{"formula": "Y4Te2SeS4", "sg": "C2/m", "xc": "r2SCAN+rVV10", "ratio of bulk modulus to shear modulus": 1.93, "longitudinal sound velocity [km s⁻¹]": 4.65, "transverse acoustic velocity [km s⁻¹]": 2.57, "Debye-averaged speed of sound [km s⁻¹]": 2.86, "Debye temp. [K]": 286, "κ_min [W/(m·K)]": 0.61}
{"formula": "CsMgCl3", "sg": "P6_3/mmc", "xc": "r2SCAN+rVV10", "ratio of bulk modulus to shear modulus": 2.02, "longitudinal sound velocity [km s⁻¹]": 3.25, "transverse acoustic velocity [km s⁻¹]": 1.78, "Debye-averaged speed of sound [km s⁻¹]": 1.98, "Debye temp. [K]": 196, "κ_min [W/(m·K)]": 0.42}
{"formula": "KGaH2", "sg": "Cmcm", "xc": "DFT-r2SCAN", "ratio of bulk modulus to shear modulus": 1.65, "longitudinal sound velocity [km s⁻¹]": 3.90, "transverse acoustic velocity [km s⁻¹]": 2.26, "Debye-averaged speed of sound [km s⁻¹]": 2.50, "Debye temp. [K]": 285, "κ_min [W/(m·K)]": 0.68}
{"formula": "Ba2SrUO6", "sg": "P2_1/c", "xc": "DFT-r2SCAN", "ratio of bulk modulus to shear modulus": 2.38, "longitudinal sound velocity [km s⁻¹]": 4.79, "transverse acoustic velocity [km s⁻¹]": 2.49, "Debye-averaged speed of sound [km s⁻¹]": 2.79, "Debye temp. [K]": 320, "κ_min [W/(m·K)]": 0.81}
{"formula": "YMnRhSi2", "sg": "I-4m2", "xc": "DFT-r2SCAN", "remark": "metallic, and in good metals electrons carry most of the heat", "ratio of bulk modulus to shear modulus": 1.62, "longitudinal sound velocity [km s⁻¹]": 6.33, "transverse acoustic velocity [km s⁻¹]": 3.69, "Debye-averaged speed of sound [km s⁻¹]": 4.09, "Debye temp. [K]": 479, "κ_min [W/(m·K)]": 1.2}
{"formula": "SrAg6Si2", "sg": "P4/mmm", "xc": "DFT-r2SCAN", "remark": "metallic, and in good metals electrons carry most of the heat", "ratio of bulk modulus to shear modulus": 2.62, "longitudinal sound velocity [km s⁻¹]": 4.11, "transverse acoustic velocity [km s⁻¹]": 2.07, "Debye-averaged speed of sound [km s⁻¹]": 2.32, "Debye temp. [K]": 259, "κ_min [W/(m·K)]": 0.64}
{"formula": "BaSiO3", "sg": "P-1", "xc": "DFT-r2SCAN", "ratio of bulk modulus to shear modulus": 2.65, "longitudinal sound velocity [km s⁻¹]": 4.77, "transverse acoustic velocity [km s⁻¹]": 2.39, "Debye-averaged speed of sound [km s⁻¹]": 2.68, "Debye temp. [K]": 315, "κ_min [W/(m·K)]": 0.83}
{"formula": "C12H14CdCl2N2", "sg": "P21/c", "xc": "r2SCAN+rVV10", "ratio of bulk modulus to shear modulus": 2.21, "longitudinal sound velocity [km s⁻¹]": 3.38, "transverse acoustic velocity [km s⁻¹]": 1.80, "Debye-averaged speed of sound [km s⁻¹]": 2.01, "Debye temp. [K]": 276, "κ_min [W/(m·K)]": 0.83}